Crystal, Symmetry, Method, Modulus of rigidity [GPa], Young's modulus of elasticity [GPa]
Hg3Se4Tl2, "C2/c, no. 15", r2SCAN+rVV10, 13, 34
ScZr2Ni4Al2Si2, Immm, DFT-PBE, 71, 182